DFT (r2SCAN) predicts that UCa2As2O10 (space group C2/m) (remark: doubtful) has a direction-averaged hole mass mh (harmonic mean) of 3.280 m_e.
DFT (r2SCAN) predicts that MgSb2O6 (space group P-31m) (remark: doubtful) has a direction-averaged hole mass mh (harmonic mean) of 3.069 m_e.
DFT-PBEsol predicts that Ag4AlGa3Te8 (space group C2) has a direction-averaged hole mass mh (harmonic mean) of 0.117 m_e.
optPBE-vdW predicts that ordered In0.6Al0.4P (space group R3m) (-1% biaxial strain in the (11-20) plane) has a direction-averaged hole mass mh (harmonic mean) of 0.256 m_e.